Simulation summary

| crystal | system | method | remark | quadrupole coupling C_Q of ¹⁷O [MHz] |
|---|---|---|---|---|
| a-InGaZnO4 at a low density of 5.24 g/cm³ | O atom (bonded to 1 In and 2 Ga; 2.90 Å from the defect) at interstitial H (charge -1; as H on metal; nearest metals Zn at 1.8 Å, In at 1.9 Å, In at 2.8 Å, Ga at 2.8 Å and In at 3.1 Å) | HSE06 on r²SCAN geometries | such values missed their lab check; a learned potential made the glass; usually not the lowest form at this charge; the sign means little, as η is near 1 | -6.16 |